DFT results

trigonal KNpPuCl$_6$ in P-31c by r²SCAN+rVV10 → electron effective mass 21.00 electron masses
trigonal YFeIrO$_6$ in P-31c by r²SCAN+U → electron effective mass 1.00 electron masses
monoclinic PbIn$_2$PaBr$_8$ in P2/m by r²SCAN+rVV10 → electron effective mass 11.00 electron masses
V2OF5 in P1 by r²SCAN+U → electron effective mass 30.00 electron masses
monoclinic Cs$_2$Rb$_3$UO$_6$ in C2/m by r2SCAN → electron effective mass 4.60 electron masses
rhombohedral ThOsH$_6$ in R-3m by r2SCAN → electron effective mass 1.00 electron masses
Mg₃PuN₄ in P2/c, no. 13 by r2SCAN → electron effective mass 1.90 electron masses
tetragonal Cs$_3$AgF$_6$ in I4/mmm by r2SCAN → electron effective mass 1.00 electron masses